Calculations on ScMgKN₂ in P4̄m2 with r²SCAN yield a lowest zone-center optical phonon frequency (negative if imaginary) of 55.89 cm^-1.
Calculations on fluorite-type CuAl₂ with GGA-PBE yield a lowest zone-center optical phonon frequency (negative if imaginary) of 255.9 cm^-1.
Calculations on wurtzite GaN in P63mc with GGA-PBEsol yield a lowest zone-center optical phonon frequency (negative if imaginary) of 153.3 cm^-1.
With GGA-PBE, we obtain for BC₂N in Pmm2 (+4.5% uniaxial strain along [010]) a lowest zone-center optical phonon frequency (negative if imaginary) of 510.5 cm^-1 and an orientationally averaged electronic relative permittivity εr,∞ of 6.134.